crystal; symmetry; functional; result
CsICl6; C2/c, #15; r2SCAN+rVV10; splitting of the top two valence bands 0.08 eV
Zr2CSb; R-3m; r2SCAN meta-GGA; "closest Zr–C contact distance 2.33 angstrom; closest Zr–Sb contact distance 3.05 angstrom"